First-principles data

At the r2SCAN meta-GGA level, a substitutional boron impurity at the silicon site next to a substitutional carbon impurity at the oxygen site in α-quartz silicon dioxide (space group #154) (charge +1, C1 symmetry, local vibrational mode: the 2nd highest of 4) (remark: its lab check passed, but had no case like this) shows a harmonic wavenumber of 1465 cm-1 and a harmonic wavenumber (¹⁰B in place of ¹¹B at the defect's B) of 1512 cm-1.
At the ωB97X-D3(BJ) level, gaseous SnI3⁻ (singlet, anion of: tin triiodide) shows a harmonic wavenumber (mode 1 of 6 in ascending order) of 46 cm-1, a harmonic wavenumber (mode 2 of 6 in ascending order) of 48 cm-1, a harmonic wavenumber (mode 3 of 6 in ascending order) of 64 cm-1, a harmonic wavenumber (mode 4 of 6 in ascending order) of 174 cm-1, a harmonic wavenumber (mode 5 of 6 in ascending order) of 174 cm-1 and a harmonic wavenumber (mode 6 of 6 in ascending order) of 185 cm-1.
At the RPBE at r2SCAN's lattice level, a substitutional hafnium impurity at the indium site next to the oxygen self-interstitial in c-indium sesquioxide (charge +1, C1 symmetry, local vibrational mode: the highest of 2, mainly a stretch of O-O) (remark: its lab check passed, but had no case like this) shows a harmonic wavenumber of 881 cm-1.
At the PBEsol at r2SCAN's lattice level, the hydrogen interstitial next to the oxygen self-interstitial in IGZO (InGaZnO4) (space group #10) (Ga and Zn ordered in rows, charge +1, C1 symmetry, local vibrational mode: the 3rd highest of 4, shared by the defect's O and H) (remark: its lab check passed, but had no case like this) shows a harmonic wavenumber of 963 cm-1.
At the DFT (PBEsol) level, a substitutional nitrogen impurity at the sulfur site in molybdenite (molybdenum(IV) sulfide) (space group #194) (2H polytype, at the measured lattice, charge 0, C3v symmetry, local vibrational mode: the 3rd highest of 3, mostly of atoms other than the defect's N, in a phonon gap) (remark: its lab check passed, but had no case like this) shows a harmonic wavenumber of 248 cm-1.
At the rev-vdW-DF2 level, the band of the rock of SiH2 bonded to Ge and Si (mixed with the motion of the slab's own bonds; one mode per cell) at the reacting site before the step SiH2* → SiH* + H* (bridging neighbouring atoms of two dimers in one row (Si and Ge)) on Si(001)-2×1 without spectator adsorbates (2.4 nm² cell) shows a harmonic wavenumber of 391 cm-1.
According to r2SCAN+rVV10, the band of the Si-N stretch of NH2 bonded to Si (mixed with the motion of the slab's own bonds; 2 modes per cell) at the reacting site before the step N-MoF5* + NH3 → N-MoF4(NH2)* + HF (earlier: MoF6 binds at N-H and loses F as HF; one surface proton had also moved) on β-Si3N4(0001) with 6.0 NH2 and 6.0 NH per nm² (1.5 nm² cell) (remark: such values missed their lab check in r2SCAN+rVV10) has a harmonic wavenumber (intensity-weighted mean) of 866 cm-1 and a harmonic wavenumber with D in place of H of 822 cm-1.
According to PBEsol at r2SCAN's lattice, interstitial O next to interstitial O in 4H-SiC (space group P63mc) (4H polytype, charge 0, Cs symmetry, local vibrational mode: the 3rd highest of 4, mostly of atoms other than the defect's O and O) (remark: may lie within the host's longitudinal optical band) has a harmonic wavenumber of 965 cm-1.
According to DFT (PBEsol), the band of the symmetric Si-C stretch of CH3 bonded to Si (one mode per cell) at the reacting site after the step O-H* + SiMe3(NMe2) → O-SiMe3* + HNMe2 on surface-hydroxylated α-Al2O3(0001) with bridge-bonded OH at an areal density of 15.3 nm⁻² (1.4 nm² cell) (remark: such values missed their lab check in r2SCAN+rVV10; the product may have lower forms) has a harmonic wavenumber of 628 cm-1.
At the PBEsol at r2SCAN's lattice level, a substitutional boron impurity at the silicon site next to a substitutional fluorine impurity at the oxygen site in zircon-type hafnium orthosilicate (charge 0, Cs symmetry, local vibrational mode: the 2nd highest of 3) (remark: its lab check passed, but had no case like this; may lie within the host's longitudinal optical band) shows a harmonic wavenumber of 1127 cm-1.
According to r2SCAN meta-GGA, the hydrogen interstitial in anatase titania (charge +1, Cs symmetry, local vibrational mode: the 2nd highest of 2, a bend or wag of H across its bond to O) (remark: may lie within the host's longitudinal optical band) has a harmonic wavenumber of 937 cm-1 and a harmonic wavenumber (¹⁸O in place of ¹⁶O at an O 0.98 Å from the defect's H) of 934 cm-1.
At the RPBE at r2SCAN's lattice level, a substitutional carbon impurity at the oxygen site next to a substitutional yttrium impurity at the hafnium site in monoclinic hafnium dioxide (charge 0, at a 3-fold site of O, C1 symmetry, local vibrational mode: the only one) (remark: its lab check passed, but had no case like this) shows a harmonic wavenumber of 872 cm-1.
At the RPBE at r2SCAN's lattice level, the hydrogen interstitial in zincblende cadmium telluride (space group #216) (charge -1, C2v symmetry, local vibrational mode: the highest of 3, an asymmetric Cd-H-Cd stretch) shows a harmonic wavenumber (64-site cell, one k-point) of 1078 cm-1.
At the rev-vdW-DF2 level, the band of the Mo-O stretch of OH bonded to Mo and Zn (mixed with the skeletal bend at Zn bonded to four O; bend of OH bonded to three Zn; one mode per cell) at the reacting site after the step O-H* + MoO2Cl2 → O-MoO2Cl* + HCl on OH-terminated wurtzite ZnO(0001) (5.6 bridging OH nm⁻²) (1.1 nm² cell) (remark: such values missed their lab check in r2SCAN+rVV10; the slab has an unscreened polarization field; the product may have lower forms) shows a harmonic wavenumber of 467 cm-1.
According to r2SCAN meta-GGA, a substitutional boron impurity at the gallium site next to a substitutional magnesium impurity at the gallium site in wurtzite gallium(III) nitride (charge -1, C1 symmetry, local vibrational mode: the 3rd highest of 8) (remark: may lie within the host's longitudinal optical band) has a harmonic wavenumber of 752 cm-1 and a harmonic wavenumber (¹⁰B in place of ¹¹B at the defect's B) of 762 cm-1.
According to ωB97X-D3(BJ), gaseous VH3⁻ (quartet, anion of: vanadium trihydride) has a harmonic wavenumber (mode 1 of 6 in ascending order) of 479 cm-1, a harmonic wavenumber (mode 2 of 6 in ascending order) of 480 cm-1, a harmonic wavenumber (mode 3 of 6 in ascending order) of 494 cm-1, a harmonic wavenumber (mode 4 of 6 in ascending order) of 1314 cm-1, a harmonic wavenumber (mode 5 of 6 in ascending order) of 1315 cm-1 and a harmonic wavenumber (mode 6 of 6 in ascending order) of 1387 cm-1.
At the r2SCAN meta-GGA level, a substitutional carbon impurity at the oxygen site next to the hydrogen interstitial in beta-gallia (space group #12) (charge +1, at a 3-fold site of O, C1 symmetry, local vibrational mode: the 4th highest of 4) (remark: its lab check passed, but had no case like this; may lie within the host's longitudinal optical band) shows a harmonic wavenumber of 835 cm-1.
At the DFT (PBEsol) level, the band of the umbrella of CH3 bonded to three Ru (one mode per cell) at the reacting site before the step Me* + H* → CH4 (earlier: CH4 dissociates at a bond to H) on bare Ru(0001) (1.0 nm² cell) (remark: such values missed their lab check in r2SCAN+rVV10) shows a harmonic wavenumber of 1166 cm-1.
According to r2SCAN meta-GGA, the hydrogen interstitial next to the oxygen self-interstitial in HZO (HfZrO4) (space group #7) (polar orthorhombic phase, Hf and Zr in alternate (001) planes, charge -3, C1 symmetry, local vibrational mode: the 2nd highest of 4) has a harmonic wavenumber of 1238 cm-1, a harmonic wavenumber (96-site cell, one k-point) of 1263 cm-1 and a harmonic wavenumber (D in place of the defect's H) of 899 cm-1.
According to ωB97X-D3(BJ), gaseous InH3⁻ (doublet, anion of: indium trihydride) has a harmonic wavenumber (mode 1 of 6 in ascending order) of 541 cm-1, a harmonic wavenumber (mode 2 of 6 in ascending order) of 627 cm-1, a harmonic wavenumber (mode 3 of 6 in ascending order) of 627 cm-1, a harmonic wavenumber (mode 4 of 6 in ascending order) of 1567 cm-1, a harmonic wavenumber (mode 5 of 6 in ascending order) of 1567 cm-1 and a harmonic wavenumber (mode 6 of 6 in ascending order) of 1583 cm-1.
According to ωB97X-D3(BJ), gaseous AsOCl⁻ (doublet, anion of: chlorooxoarsenic) has a harmonic wavenumber (mode 1 of 3 in ascending order) of 198 cm-1, a harmonic wavenumber (mode 2 of 3 in ascending order) of 283 cm-1 and a harmonic wavenumber (mode 3 of 3 in ascending order) of 939 cm-1.
At the rev-vdW-DF2 level, the band of the N-H stretch of weakly hydrogen-bonded NH bonded to three Al (6 modes per cell) on AlN(10-10), with one F on each top Al and one H on each top N (0.9 nm² cell) shows a harmonic wavenumber (intensity-weighted mean) of 3255 cm-1.
According to rev-vdW-DF2, the band of the C-C stretch of CH3 bonded to C (mixed with the rock of CH3 bonded to C; one mode per cell) at the reacting site after the step AsH2C(CH3)3(g) → AsHC(CH3)3* + H* (at two bonded surface atoms (bare Al and bare As)) on clean AlAs(110) (1.4 nm² cell) (remark: the product may have lower forms) has a harmonic wavenumber of 800 cm-1.
According to r2SCAN+rVV10, the band of the torsion of OH bonded to Ge (the higher in wavenumber of 2 such; one mode per cell) at the reacting site after the step O-H* + SiMe3(NMe2) → O-SiMe3* + HNMe2 on OH/H-terminated Ge(100)-(2×1) (one of each per dimer, all OH on the same side of the dimer row) (1.3 nm² cell) (remark: the product may have lower forms) has a harmonic wavenumber of 435 cm-1 and a harmonic wavenumber with D in place of H of 313 cm-1.